Calculations on a lone Au adatom on 1.5% biaxially compressed Cu(111) with r2SCAN+rVV10 yield a d_min(adatom–Cu) at the lowest-energy adsorption site of 2.50 Å, a height h at the preferred adsorption site, above the top atom of the clean surface of 2.01 Å, a net atomic charge from Bader analysis at the most stable site of -0.30 e, an adatom spin moment magnitude (Hirshfeld) at the preferred adsorption site of 0.00 μ_B and an energy of the hcp hollow relative to the fcc hollow of 0.014 eV.